Within PBEsol on HSE06 geometries, Ge on La's site next to N on O's site in hexagonal La2O3 (space group P-3m1) (charge +1, spin 1/2, on the O site with 4 La at a mean 2.39 Å, about C1 symmetry, nucleus: La with 7 O at 2.34 to 2.88 Å and 1 N at 3.04 Å, 3.04 Å from the atom with the most spin) (remark: this charge is never the stable one) is found to have a spin density integrated over the atom's Voronoi cell of -0.005 electrons.